Simulation summary

[TM] CdGeN2 in I-42d, no. 122: atomic volume = 13 Å³ per atom
[r²SCAN] Hf2NiCu3AlGa in P3m1, 3 + 3 superlattice: density = 9.950 g/cc, average distance from each atom to its closest neighbor = 2.516 Å, a = 4.140 Å, length of lattice vector c = 23.71 Å, average distance between Al and its 6 nearest neighbours = 2.488 Å, average distance between Ga and its 6 nearest neighbours = 2.490 Å
[PET-OMAD-S (machine-learned potential)] CsBaSb (cesium barium antimonide) in P4/nmm, no. 129: K_0 = 13 GPa
[r²SCAN] TiW2N in P4/nmm: atomic volume = 13 Å³ per atom
[PET-OMat-S (machine-learned potential)] Hf-Nb-Sn compound Hf3Nb3Sn2 in R-3, no. 148, m/n superlattice, m = 2, n = 2: K_0 = 115 GPa
[sX-LDA] Te2As2S, two-dimensional structure, two monolayers in the same orientation, tellurium above sulfur: calculated lowest direct bandgap = 1.121 eV
[r²SCAN] CaMgSbI, two-dimensional structure, 180°-twisted bilayer, I-on-Ca stacking: E_vac − E_CBM = 3.5 eV
[LDA] BaCaAg in Cmcm: average DOS within approximately ±0.4 eV of the Fermi level = 0.902 states/eV per atom